{"compound": "sodium lutetium sulfide", "space_group": "R-3m", "system": "ε_biax = +3% in the (0001) plane, all other strains zero", "method": "OFR2", "total energy per atom referenced to zero strain [meV atom⁻¹]": 16.26, "average in-plane normal stress (+ tensile, − compressive) [GPa]": 4.076}
{"compound": "Br1 H3 S1", "space_group": "R3m", "system": "uniaxial [1-100] strain of -3%", "method": "optB88-vdW", "total energy per atom referenced to zero strain [meV atom⁻¹]": 0.968, "stress along the uniaxial loading direction (positive for tension) [GPa]": -0.639}
{"compound": "Cl4 In1 K2 Rb1", "space_group": "P2/m", "system": "ε_biax = +1.5% in the (001) plane, all other strains zero", "method": "LDA", "total energy per atom referenced to zero strain [meV atom⁻¹]": 2.087, "average in-plane normal stress (+ tensile, − compressive) [GPa]": 0.724}
{"compound": "cubic cadmium selenide", "space_group": "F-43m", "system": "ε_biax = +2% in the (110) plane", "method": "AM05", "total energy per atom referenced to zero strain [meV atom⁻¹]": 5.628, "average in-plane normal stress (+ tensile, − compressive) [GPa]": 1.565}
{"compound": "chalcopyrite CuBS2", "system": "ε_biax = +0.75% in the (100) plane", "method": "r2SCAN-L", "total energy per atom referenced to zero strain [meV atom⁻¹]": 0.749, "average in-plane normal stress (+ tensile, − compressive) [GPa]": 1.319}
{"compound": "Al2BP3", "space_group": "I-4m2", "system": "+2.25% shear strain between [110] and [001]", "method": "PBEsol", "total energy per atom referenced to zero strain [meV atom⁻¹]": 1.860, "shearing stress (τ) [GPa]": 1.537}
{"compound": "Ga3AlPAs3", "space_group": "Pmm2", "system": "+0.5% biaxial strain in the (001) plane", "method": "LDA", "total energy per atom referenced to zero strain [meV atom⁻¹]": 0.404, "average in-plane normal stress (+ tensile, − compressive) [GPa]": 0.611}
{"compound": "Ga2Al2AsSb3", "space_group": "P3m1", "system": "+2% biaxial strain in the (11-20) plane, other dimensions held", "method": "PET-MAD-S 1.6 (machine-learned potential)", "total energy per atom referenced to zero strain [meV atom⁻¹]": 8.720, "average in-plane normal stress (+ tensile, − compressive) [GPa]": 2.409}
{"compound": "ZrSHCl", "space_group": "R3m", "system": "+1.2% uniaxial strain along [1-100]", "method": "rVV10", "total energy per atom referenced to zero strain [meV atom⁻¹]": 1.122, "stress along the uniaxial loading direction (positive for tension) [GPa]": 1.717}
{"compound": "silicon dioxide", "space_group": "P6_322", "system": "shear strain of +3.38% between the [11-20] and [1-100] directions", "method": "WC", "total energy per atom referenced to zero strain [meV atom⁻¹]": -0.956, "shearing stress (τ) [GPa]": 0.852}
{"compound": "Ag4 Br5 Na1", "space_group": "I4/mmm", "system": "ε_biax = +1.6% in the (001) plane", "method": "r2SCAN", "total energy per atom referenced to zero strain [meV atom⁻¹]": 2.209, "average in-plane normal stress (+ tensile, − compressive) [GPa]": 0.859}
{"compound": "InGaO3", "space_group": "Cmc21", "system": "+1.5% uniaxial strain along [100], other dimensions held", "method": "rVV10", "total energy per atom referenced to zero strain [meV atom⁻¹]": 2.079, "stress along the uniaxial loading direction (positive for tension) [GPa]": 3.390}
{"compound": "Ag1 Br6 Fr2 Lu1", "space_group": "Fm-3m", "system": "uniaxial [110] strain of -1.5%", "method": "PBEsol", "total energy per atom referenced to zero strain [meV atom⁻¹]": 0.649, "stress along the uniaxial loading direction (positive for tension) [GPa]": -0.421}
{"compound": "ordered Mg0.2Cd0.2Zn0.6S", "space_group": "R3m", "system": "+2% [1-100] uniaxial strain, lateral dimensions fixed", "method": "MACE-MPA-0 (machine-learned potential)", "total energy per atom referenced to zero strain [meV atom⁻¹]": 2.557, "stress along the uniaxial loading direction (positive for tension) [GPa]": 1.843}
{"compound": "N3 W1 Y1", "space_group": "R3c", "system": "uniaxial [11-20] strain of -2%", "method": "rev-vdW-DF2", "total energy per atom referenced to zero strain [meV atom⁻¹]": 3.288, "stress along the uniaxial loading direction (positive for tension) [GPa]": -4.426}
{"compound": "Ba2 Pb1 S1 Se3 Sn1", "space_group": "Pm", "system": "uniaxial [001] strain of +2%", "method": "PBEsol", "total energy per atom referenced to zero strain [meV atom⁻¹]": 0.763, "stress along the uniaxial loading direction (positive for tension) [GPa]": 0.359}
{"compound": "barium silicofluoride", "space_group": "R-3m", "system": "uniaxial [0001] strain of +1%", "method": "r2SCAN", "total energy per atom referenced to zero strain [meV atom⁻¹]": 0.483, "stress along the uniaxial loading direction (positive for tension) [GPa]": 1.166}
{"compound": "Ag1 Sc1 Se2", "space_group": "R3m", "system": "uniaxial [0001] strain of -1.5%", "method": "r2SCAN", "total energy per atom referenced to zero strain [meV atom⁻¹]": 1.617, "stress along the uniaxial loading direction (positive for tension) [GPa]": -1.438}
{"compound": "Ge1 In2 Te1", "space_group": "I-42d", "system": "ε_biax = +0.8% in the (001) plane", "method": "SG4", "total energy per atom referenced to zero strain [meV atom⁻¹]": 0.628, "average in-plane normal stress (+ tensile, − compressive) [GPa]": 0.425}
{"compound": "D022 VPt3", "space_group": "I4/mmm", "system": "ε_biax = +2% in the (100) plane", "method": "MEAM (force field)", "total energy per atom referenced to zero strain [meV atom⁻¹]": 11.88, "average in-plane normal stress (+ tensile, − compressive) [GPa]": 6.915}
{"compound": "HfMoSn2S8", "space_group": "C2/m", "system": "-0.75% biaxial strain in the (010) plane", "method": "PET-OMat-S (machine-learned potential)", "total energy per atom referenced to zero strain [meV atom⁻¹]": 0.618, "average in-plane normal stress (+ tensile, − compressive) [GPa]": -0.571}
{"compound": "silicon phosphide", "space_group": "P-3m1", "system": "ε_biax = +1% in the (0001) plane", "method": "r2SCAN+D3(BJ)", "total energy per atom referenced to zero strain [meV atom⁻¹]": 2.608, "average in-plane normal stress (+ tensile, − compressive) [GPa]": 2.052}
{"compound": "Cl6 In1 Li2 Na1", "space_group": "R3", "system": "ε_biax = -0.8% in the (10-10) plane", "method": "PBEsol", "total energy per atom referenced to zero strain [meV atom⁻¹]": 0.397, "average in-plane normal stress (+ tensile, − compressive) [GPa]": -0.370}
{"compound": "Al2 In1 P3", "space_group": "P3m1", "system": "ε_biax = -0.5% in the (0001) plane", "method": "PET-MAD-S 1.6 (machine-learned potential)", "total energy per atom referenced to zero strain [meV atom⁻¹]": 0.585, "average in-plane normal stress (+ tensile, − compressive) [GPa]": -0.834}